Calculated properties

Calculations on Mg2TiTaN4 (P2/m, monoclinic) with DFT (PBEsol) yield a bulk modulus of 220 GPa.
Calculations on NaLa2TaO6 (R3, rhombohedral) with DFT (PBEsol) yield a bulk modulus of 70 GPa.
Calculations on Mg2BiAsP2 (P1, triclinic) with PET-OMat-S (machine-learned potential) yield a bulk modulus of 36 GPa.
Calculations on RbLiSe (P-6m2) with PET-OMat-S+D3(BJ) (machine-learned potential) yield a bulk modulus of 24 GPa.
Calculations on Ba2SrCa7Zn2 (I4mm) with PET-OMat-S (machine-learned potential) yield a bulk modulus of 17 GPa.
Calculations on Mg4GeSe5 (I4/m, tetragonal) with PET-OMAD-S (machine-learned potential) yield a bulk modulus of 62 GPa.
Calculations on RaMg2SeS2 (Immm, orthorhombic) with DFT (PBEsol) yield a bulk modulus of 54 GPa.
Calculations on LaNiGa (C2/m, monoclinic) with DFT (PBEsol) yield a bulk modulus of 77 GPa.
With PET-OMat-S (machine-learned potential), we obtain for Cs2MoF5 (P4/mmm, tetragonal) (remark: not the ground state) a bulk modulus of 19 GPa.
With HSE06 hybrid DFT, we obtain for SrGdO4 (Cm) a bulk modulus of 74 GPa.
With MACE-MPA-0 (machine-learned potential), we obtain for CdRhNiIn (F-43m, cubic) a bulk modulus of 127 GPa.
With DFT (PBEsol), we obtain for K3TaS2Se2 (Fmm2, orthorhombic) a bulk modulus of 17 GPa.